According to AM05, a neutral hydrogen monovacancy in K₃H₂F in I4/mmm, tetragonal (30-atom cell) has a net spin magnetisation per cell of 1 μB and a largest local spin magnetic moment μ_spin of 0.145 μB.
According to OFR2, a neutral H interstitial in Ti3CrN4 in Pmmm (32-atom cell) (remark: doubtful) has a net spin magnetisation per cell of 8.631 μB.